Within r²SCAN, an O vacancy with 2 N in place of 2 O beside it near the interface of amorphous Al2O3 on β-Ga2O3(-201) (1.1 Å deep in a-Al2O3, measured from interface 1) (remark: one site in one model; a metastable level in HSE06; the defect moves or rebonds away from this site; includes a wider rearrangement of the stack; the same calculation in HSE06 missed its lab check) is found to have a defect transition energy (+1/0) measured upward from the top of the β-Ga2O3 valence band of 2.50 eV.